DFT results

LaTa3W2MoS12 (P-1, triclinic), (010) slab by HSE06, as a correction to r2SCAN+rVV10 => ionization energy of the lowest-energy surface (HSE06) 3.07 eV, electron affinity (EA) from the HSE06 hybrid functional 1.82 eV
CuIn3Se5 (Pm, monoclinic) by r2SCAN+rVV10 => net magnetic moment μ 0.00 Bohr magnetons per atom
lead sesquioxide (Pb2O3) (P2_1/c, monoclinic) by HSE06 (remark: with spin-orbit coupling) => decomposition energy (negative if stable) 35 meV per atom
RbNb2O4 (Amm2, orthorhombic) by r²SCAN => volumetric mass density 5.93 g/cm^3, decomposition energy (negative if stable) 16 meV per atom, cohesive energy Ec 6.14 eV/atom, density of states at the Fermi level 0.21 per eV per atom